Computed values

Calculations on HfCl4 adsorbed on W(110)-(2×1)-O with 0.5 ML O in threefold hollows (adsorbed without dissociation, 0.88/nm²) with rev-vdW-DF2 (remark: partly dissociated, with a bond stretched by over 18%; at best metastable, as a reacted form is lower in r2SCAN+rVV10) yield a shortest bond length between an Hf atom of the adsorbate and an O atom of the surface of 2.09 Å.
With r2SCAN+rVV10, we obtain for Hf(NEtMe)4 adsorbed on amorphous SiO2 with 4.1 OH per nm² (coverage 0.69 per nm², intact) (remark: one small patch, and a learned potential made the glass; the surface is metastable, as it has a lower form; at best metastable, as a reacted form is lower in r2SCAN+rVV10) a shortest bond length between an Hf atom of the adsorbate and an O atom of the surface of 2.25 Å, a shortest bond length between an N atom of the adsorbate and an Si atom of the surface of 1.86 Å, a largest Δd(Hf-N) on adsorption of 0.264 Å, a largest Δd(C-N) on adsorption of 0.053 Å and a largest Δd(C-H) on adsorption of -0.012 Å.
With vdW-DF2, we obtain for HfI4 adsorbed on Ru(0001)-(2×2)-O with 0.25 ML O in hcp hollows (adsorbed without dissociation, 0.99/nm²) (remark: partly dissociated, with a bond stretched by over 18%; a bond of the surface opens) a shortest bond length between an Hf atom of the adsorbate and an O atom of the surface of 1.93 Å.
Calculations on Hf(OMe)4 adsorbed on 4H-SiC(0001), with one OH on each top Si atom (adsorbed without dissociation, 1.02/nm²) with r2SCAN+rVV10 (remark: an idealized termination) yield a shortest bond length between an Hf atom of the adsorbate and an O atom of the surface of 2.39 Å, a shortest donor-H-to-acceptor distance in O-H···O hydrogen bonds from the surface of 1.56 Å, a largest Δd(Hf-O) on adsorption of 0.127 Å and a largest Δd(C-O) on adsorption of 0.026 Å.
With rev-vdW-DF2, we obtain for Hf(OMe)4 adsorbed on Mo(110), with half a layer of O in threefold hollows (2×1) (adsorbed without dissociation, 0.89/nm²) a shortest bond length between an Hf atom of the adsorbate and an O atom of the surface of 2.22 Å.
Calculations on HfCp(NMe2)3 adsorbed on bare RuO2(110) (adsorbed without dissociation, 0.85/nm²) with r2SCAN+rVV10 (remark: the slab's magnetism is unchecked; the slab's magnetism is probably much exaggerated; at best metastable, as a reacted form is lower in r2SCAN+rVV10) yield a shortest bond length between an Hf atom of the adsorbate and an O atom of the surface of 2.08 Å, a shortest bond length between an H atom of the adsorbate and an Ru atom of the surface of 1.91 Å, a largest Δd(Hf-N) on adsorption of 0.328 Å, a largest Δd(Hf-C) on adsorption of 0.103 Å and a largest Δd(C-H) on adsorption of 0.062 Å.
With rev-vdW-DF2, we obtain for TiN(111) with 1 ML O on the next N sites, H on 1/3 of the O, and adsorbed HfCl4 (adsorbed without dissociation, 1.08/nm²) (remark: an idealized termination) a shortest bond length between an Hf atom of the adsorbate and an O atom of the surface of 2.03 Å.
Calculations on Hf(MeCp)2Me(OMe) adsorbed on bare Cu2O(111) (adsorbed without dissociation, 0.81/nm²) with r2SCAN+rVV10 (remark: at best metastable, as a reacted form is lower in r2SCAN+rVV10) yield a shortest bond length between an Hf atom of the adsorbate and an O atom of the surface of 2.18 Å, a shortest bond length between an C atom of the adsorbate and an Cu atom of the surface of 2.16 Å, a shortest bond length between an O atom of the adsorbate and an Cu atom of the surface of 1.91 Å, a shortest bond length between an H atom of the adsorbate and an Cu atom of the surface of 1.87 Å, a largest Δd(Hf-O) on adsorption of 0.338 Å and a largest Δd(Hf-C) on adsorption of 0.149 Å.
Calculations on Hf(NMe2)4 adsorbed on bare rutile TiO2(110) (adsorbed without dissociation, 0.87/nm²) with r2SCAN+rVV10 (remark: partly dissociated, with a bond stretched by over 18%; the gap nearly closes, so it's sensitive to the cell and method; at best metastable, as a reacted form is lower in r2SCAN+rVV10) yield a shortest bond length between an Hf atom of the adsorbate and an O atom of the surface of 2.17 Å, a shortest bond length between an N atom of the adsorbate and an Ti atom of the surface of 2.10 Å, a largest Δd(Hf-N) on adsorption of 0.375 Å, a largest Δd(C-N) on adsorption of 0.037 Å and a largest Δd(C-H) on adsorption of -0.018 Å.